a Ga vacancy with added 2 H near the interface of Al2O3 on GaN(0001), 0.8 Å into the GaN from interface 1, the Ga face, (0001), of GaN against Al2O3 by HSE (remark: one site in one model; includes a wider rearrangement of the stack; not checked against measurements) -> binding energy (positive if bound) relative to 2 separate atoms of interstitial H 5.1 Å into the GaN (Fermi level at the CBM of GaN) 6.12 eV
an N vacancy with added 2 H near the interface of Al2SiO5 on GaN(0001), 1.5 Å into the GaN from interface 1, the Ga face, (0001), of GaN against Al2SiO5 by HSE (remark: one site in one model; the defect moves or rebonds away from this site; includes a wider rearrangement of the stack; not checked against measurements) -> binding energy (positive if bound) relative to 2 separate atoms of interstitial H 5.1 Å into the GaN (Fermi level at mid-gap of GaN) 0.75 eV